[RPBE] germanium(II) sulfide(11-20) surface (R3m, No. 160), 7.5 Å slab (remark: doubtful: the cells may differ in a second way, such as a distortion that only some of them made, so their differences needn't come from the stated change): calculated band gap = 0.95 eV; vs lab value: bulk GeS (orthorhombic, Pnma): band gap 1.8 eV
[HSE06@PBE] SnSi2O6 (C2, No. 5): calculated band gap = 5.22 eV
[HSE06@PBE] InGe2NbO8 (I-4m2): calculated band gap = 5.21 eV
[HSE06@PBE] 4H-SiC (P63mc), (10-10) surface, 8.1 Å film, hydrogen-capped: calculated band gap = 3.77 eV; vs lab value: bulk SiC (4H, P63mc): band gap 3.1 eV (298 K)
[PBE0@PBE] GeTe, (11-20) film, about 13 Å thick: calculated band gap = 1.62 eV
[optB86b-vdW] PdSbTe(001) surface (P213, No. 198), 6.6 Å slab (remark: doubtful: the gap is so narrow that the bands may be crossed or inverted): calculated band gap = 0.04 eV; vs lab value: bulk PdSbTe (cobaltite type): band gap 0 eV (a metal, no gap)
[DFT-PBE] Na4BiSb3Se8 (R-3m, No. 166): calculated band gap = 0.95 eV
[DFT (LDA)] ordered Si0.5Ge0.5(010) surface (Cm, No. 8), 4.0 Å layer with hydrogen surface passivation: calculated band gap = 2.05 eV; vs lab value: Si0.5Ge0.5 (alloy, amorphous): optical gap 1.43 eV (film, hydrogenated a-Si,Ge:H, about 50 at.% Ge, magnetron sputtered, Tauc plot)